Computed values

With MACE-MPA-0 (machine-learned potential), we obtain for SnCd$_{2}$STe$_{2}$ (C2/m, No. 12) (remark: without LO-TO splitting) a highest zone-center phonon frequency of 162 cm-1.